- HfMnCu<sub>3</sub>Zn (R3m): MACE-MPA-0 (machine-learned potential) (remark: not the ground state; doubtful: the cell and its end members may not have kept one structure) formation energy referenced to the F-43m phases of HfCu<sub>4</sub>Zn and HfMn<sub>4</sub>Zn 77.33 meV/atom